Simulation summary

At the r²SCAN level, cobalt nickel arsenide (CoNi₃As₈) (R3̄) shows a magnetic moment of 0.0 μB per atom.
At the r2SCAN+U level, Ca3CrO5 (P4/nmm) shows a volume of 14 Å^3/atom.
At the r2SCAN+U level, gallium chromium oxide (Ga₃CrO₆) (Amm2) shows a shear modulus G of 83 GPa and an E of 215 GPa.
At the r²SCAN level, the (10-12) surface of Nb5N6 (P63/mcm) shows an electron work function of 3.4 eV.
According to r²SCAN, nickel zinc aluminum arsenide (Ni₁₅Zn₁₂Al₂As₂) (R3̄m) has a ΔE_f of -0.3 eV atom⁻¹.
According to G0W0 from r2SCAN, magnesium hafnium oxide (Mg₂Hf₅O₁₂) (P1) (start: r²SCAN) has a smallest direct quasiparticle gap from G0W0 on top of r2SCAN of 6.84 eV and an energy difference between the lowest direct and fundamental quasiparticle gaps (G₀W₀, r²SCAN starting point) of 0.06 eV.
At the r²SCAN level, V₄Al₂CN (P3̄m1) shows a ΔE_f of -0.7 eV atom⁻¹.
At the r²SCAN level, the (101) surface of Ba2AcSF5 (P4/nmm) shows a γ_surf of 0.6 J m⁻².
According to r²SCAN, intermetallic Lu₂Ir₃Al₉ (Cmcm) has a volume of 16 Å^3/atom.
According to r²SCAN, Vac_O× in tetragonal LaVO₄ has a total magnetic moment change ΔM upon vacancy formation of 0.00 μ_B.
According to r²SCAN, intermetallic AuZnAl (F4̄3m) has a bulk modulus B of 106 GPa.
At the r²SCAN level, intermetallic Ir₂Au₄Be₃ (I4/mmm) shows a magnetic moment of 0.0 μB per atom.